Within HSE, Hg incorporated on the Al sublattice (Hg_{Al}) in Nb4AlC2P (P-6m2, No. 187) (1 in 4) is found to have a density of states within about 0.4 eV of the Fermi level of 0.315 states/eV per atom.